DFT results

DFT-r2SCAN run on BaGeRhSn (#129) finished: formation energy = -0.67 eV per atom
DFT-r2SCAN run on Al9Mg5 (#166) finished: interband ε2 (3 eV) = 7.5, interband ε2 (5 eV) = 1.7